We ran HSE06 on the (1 1 0) surface of SrSiAs2 (space group I-42d) (film thickness 7.5 Å) and found that its ionization potential (IP) is 4.5 eV.